With PBEsol on HSE06 geometries, we obtain for the complex formed by N incorporated on the O sublattice and Y incorporated on the Al sublattice (N_O–Y_Al) in corundum (aluminum(III) oxide) (charge 0, spin 1/2, about C1 symmetry, nucleus: Al with 5 O at 1.86 to 2.01 Å and 1 N at 1.99 Å, 1.99 Å from the atom with the most spin) (remark: the isotropic part lacks core polarization) an a_iso(²⁷Al) of -13.1 MHz and a ²⁷Al dipolar hyperfine coupling b (A_∥ = a_iso + 2b) of 1.48 MHz.

With r2SCAN on HSE06 geometries, we obtain for the complex formed by Mg incorporated on the Al sublattice and Zr incorporated on the Al sublattice (Mg_Al–Zr_Al) in wurtzite aluminium nitride [P6_3mc] (charge -1, spin 1/2, about Cs symmetry, nucleus: Al with 4 N at 1.86 to 1.91 Å, 3.3 Å from the atom with the most spin, mean of 2 alike) (remark: the isotropic part lacks core polarization) an a_iso(²⁷Al) of 12.3 MHz and a ²⁷Al dipolar hyperfine coupling b (A_∥ = a_iso + 2b) of 1.27 MHz.